Calculated properties

Crystal	Space group	Case	Functional	Remark	Result
InZn15	P-6m2, hexagonal	Sn substitutional on Zn (site 3 of 5), 1 in every 45 substituted	r2SCAN+SOC	doubtful: it includes the strain energy of another functional's geometry	substitution energy 1.10 eV
CuFeHf2	Fm-3m, cubic	-	PET-OMat-S (machine-learned potential)	-	lowest optical phonon at the zone centre (negative if imaginary) 113.1 cm⁻¹
CdSn2Te3	I4/mmm, tetragonal	-	DFT (r2SCAN)	-	lattice constant a 4.441 Å; lattice constant c 18.76 Å; density 6.578 g/cm³; mean distance to the nearest neighbour 3.078 Å; shortest distance between two atoms 3.063 Å
PPd6S7Y2	I222, orthorhombic	middle pair	OFR2	doubtful: it includes the strain energy of another functional's geometry	interaction energy of the pair (negative for attraction) 0.086 eV